## columbite CaNb2O6, holes
r2SCAN+SOC results
thermopower at 300 K for a doping level of 1e+18 cm⁻³: 707 uV/K
thermopower at 300 K for a doping level of 1e+19 cm⁻³: 509 uV/K
thermopower at 300 K for a doping level of 1e+20 cm⁻³: 314 uV/K
thermopower at 300 K for a doping level of 1e+21 cm⁻³: 141 uV/K

## Lu2ZnO4 in #12, at T = 300 K
DFT (r2SCAN) results
wavenumber below which vibrational modes carry 50% of the heat current: 43 cm^-1
wavenumber below which vibrational modes carry 90% of the heat current: 171 cm^-1

## SrYAl3O7 in #35
DFT (r2SCAN) results
remark: signs depend on the cell's orientation
piezoelectric charge coefficient d15: -8.7 pC/N
piezoelectric charge coefficient d24: 20.1 pC/N
piezoelectric charge coefficient d31: -0.1 pC/N
piezoelectric charge coefficient d32: 0.9 pC/N
piezoelectric charge coefficient d33: 1.4 pC/N

## Ba5CaTe6 in #12, at T = 600 K
r2SCAN+rVV10 results
lattice thermal conductivity along the a axis within a single 100 nm grain: 1.4 W/m·K
intragrain lattice thermal conductivity along b for a grain size of 100 nm: 1.3 W/m·K
grain-interior phonon thermal conductivity parallel to c at 100 nm grain size: 1.4 W/m·K